Computed values

Formula; System; Method; Remark; Reaction energy of ligand uptake [eV]
chlorinated (-111)-oriented slab of monoclinic HfO2 with 9.2 × 10¹⁴ chlorine atoms per cm²; reaction Hf(SCH3)* + Cl* + CH3SH(g) → Hf(SCH3)2* + HCl(g) at a top Hf atom (originally bonded to 4 O and 3 Cl), in-plane supercell area: 1.31 nm2; ωB97M-V//r2SCAN+rVV10; "not checked against measurements; includes the strain of a crowded layer; may include a rearrangement of the surface"; 0.23
β-ZrF4 (100) surface; reaction ZrH3* + F* + H2(g) → ZrH4* + HF(g) at a top Zr atom (originally bonded to 6 F), in-plane supercell area: 1.54 nm2; ωB97M-V//r2SCAN+rVV10; not checked against measurements; 2.09
β-ZrF4(100) with one added ZrF4 unit; reaction Zr* + TMEDA(g) → Zr(TMEDA)* (TMEDA = tetramethylethylenediamine) at the added Zr atom (originally bonded to 6 F), in-plane supercell area: 1.54 nm2; HSE06-D3(BJ)//r2SCAN+rVV10; not checked against measurements; -2.64
α-AlF3(01-12) (CN = 5 site); reaction Al* + F* + H(Me2amd)(g) → Al(Me2amd)* + HF(g) (Me2amd = N,N'-dimethylacetamidinate) at a top Al atom (originally bonded to 5 F), in-plane supercell area: 1.92 nm2; ωB97M-V//r2SCAN+rVV10; not checked against measurements; -1.04
fivefold-coordinated site on ScF3(100); reaction Sc(OCH3)* + F* + Si(CH3)3(OCH3)(g) → Sc(OCH3)2* + SiF(CH3)3(g) at a top Sc atom (originally bonded to 5 F), in-plane supercell area: 1.62 nm2; r2SCAN+rVV10; not checked against measurements; -0.01
Rh(111) with one atom added on the surface; reaction RhCl2* + PMe3(g) → RhCl2(PMe3)* at the added Rh atom (originally bonded to 3 Rh), in-plane supercell area: 1.55 nm2; r2SCAN+rVV10; "not checked against measurements; a state may be metastable; its electronic state is in doubt; r2SCAN+rVV10's magnetism here may be an artefact"; -2.39
fivefold-coordinated site on GaF3(01-12); reaction Ga* + F* + HI(g) → GaI* + HF(g) at a top Ga atom (originally bonded to 5 F), in-plane supercell area: 2.01 nm2; ωB97M-V//r2SCAN+rVV10; "not checked against measurements; a state may be metastable"; -0.36
MgF2 (110); reaction Mg(acac)* + F* + Hacac(g) → Mg(acac)2* + HF(g) at a top Mg atom (originally bonded to 5 F), in-plane supercell area: 1.58 nm2; HSE06-D3(BJ)//r2SCAN+rVV10; "not checked against measurements; a state may be metastable"; 0.22